First-principles data

| compound | system | method | remark | result |
|---|---|---|---|---|
| a 3-atom Al cluster on Ru(0001), with a full layer of H in fcc hollows | lowest flat-lying form | r²SCAN+rVV10 | - | minimum intra-cluster Al-Al bond length 2.58 Å; minimum distance to surface H atoms 1.99 Å; Σm_Hirshfeld over the cluster atoms (spin only) 0.0 Bohr magnetons; E<sub>adh</sub> (vs. isolated cluster at its as-adsorbed geometry, positive if bound) 7.07 eV |
| Al_2 adsorbed on O-for-N substituted TiN(111) (the next N layer fully replaced by O) | lowest-energy non-flat-lying structure | r²SCAN+rVV10 | an idealized termination | minimum intra-cluster Al-Al bond length 2.77 Å; minimum distance to surface O atoms 1.87 Å; cluster charge by Bader (QTAIM) partitioning 1.88 e; Σm_Hirshfeld over the cluster atoms (spin only) 0.0 Bohr magnetons; E<sub>adh</sub> (vs. isolated cluster at its as-adsorbed geometry, positive if bound) 4.21 eV |
| 5-atom aluminum cluster on the bare (001) face of β-Mo<sub>2</sub>N | lowest-energy non-flat-lying structure | DFT (PBEsol) | - | minimum intra-cluster Al-Al bond length 2.62 Å; minimum distance to surface N atoms 1.96 Å; cluster charge by Bader (QTAIM) partitioning 2.17 e; Σm_Hirshfeld over the cluster atoms (spin only) 0.0 Bohr magnetons; E<sub>adh</sub> (vs. isolated cluster at its as-adsorbed geometry, positive if bound) 11.39 eV |
| aluminum cluster containing 5 atoms, supported on platinum(111) | lowest in energy among the flat-lying isomers | r²SCAN+rVV10 | the program warned about an electronic state | minimum intra-cluster Al-Al bond length 2.78 Å; minimum distance to surface Pt atoms 2.40 Å; cluster charge by Bader (QTAIM) partitioning 6.99 e; Σm_Hirshfeld over the cluster atoms (spin only) 0.0 Bohr magnetons; E<sub>adh</sub> (vs. isolated cluster at its as-adsorbed geometry, positive if bound) 18.53 eV |
| a 3-atom Al cluster on Si(111), with one H on each top Si atom | lowest heaped or upright form | r²SCAN+rVV10 | - | minimum intra-cluster Al-Al bond length 2.49 Å; minimum distance to surface H atoms 1.85 Å; Σm_Hirshfeld over the cluster atoms (spin only) 0.9 Bohr magnetons; E<sub>adh</sub> (vs. isolated cluster at its as-adsorbed geometry, positive if bound) 0.63 eV |